{"formula": "ordered Sc0.5In0.5N", "sg": "No. 12", "case": "-1.2% uniaxial strain along [001]", "xc": "PBE", "volume [Å³ per atom]": 12.2}
{"formula": "gallium aluminum antimonide (Ga2AlSb3)", "sg": "No. 44", "case": "at 4.5 GPa", "xc": "PBE", "volume [Å³ per atom]": 27.8}
{"formula": "PtNi3Ge2Si2", "sg": "No. 6", "case": "+1.5% biaxial strain in the (100) plane", "xc": "PBE", "volume [Å³ per atom]": 14.0}
{"formula": "titanium chromium molybdenum nitride (Ti4CrMoN6)", "sg": "No. 12", "case": "+2.4% uniaxial strain along [100]", "xc": "PBEsol", "volume [Å³ per atom]": 9.3}
{"formula": "ordered Mg0.875Zn0.125S", "sg": "No. 65", "xc": "PBEsol", "volume [Å³ per atom]": 17.2}
{"formula": "SrGeTeSe6", "sg": "No. 149", "xc": "r²SCAN", "volume [Å³ per atom]": 29.1}
{"formula": "CdGeAs4C2", "sg": "No. 187", "xc": "PBEsol", "volume [Å³ per atom]": 16.4}
{"formula": "GaBNSb", "sg": "R3m", "case": "at 12 GPa", "xc": "PBE", "volume [Å³ per atom]": 14.3}
{"formula": "lanthanum bismuth aluminum oxide (LaBi2AlO6)", "sg": "No. 146", "case": "at 7.5 GPa", "xc": "PET-OMat-S (machine-learned potential)", "volume [Å³ per atom]": 13.7}
{"formula": "intermetallic MnGa4", "sg": "No. 229", "case": "-1.5% uniaxial strain along [111]", "xc": "PBE", "volume [Å³ per atom]": 17.6}
{"formula": "intermetallic CrNi3", "sg": "No. 166", "xc": "PBE", "volume [Å³ per atom]": 11.0}
{"formula": "InGa2N2Sb", "sg": "No. 44", "xc": "PBEsol", "volume [Å³ per atom]": 16.9}
{"formula": "Ni3Ga", "sg": "Pm-3m", "xc": "MACE-MPA-0 (machine-learned potential)", "volume [Å³ per atom]": 11.5}
{"formula": "hafnium niobium carbide (Hf3Nb2C5)", "sg": "No. 166", "case": "+2.4% biaxial strain in the (0001) plane", "xc": "LDA", "volume [Å³ per atom]": 11.9}
{"formula": "Ag4SiCO6", "sg": "No. 5", "xc": "PBE", "volume [Å³ per atom]": 16.2}
{"formula": "Sr2RhO4", "sg": "I4/mmm", "xc": "PBE", "volume [Å³ per atom]": 14.0}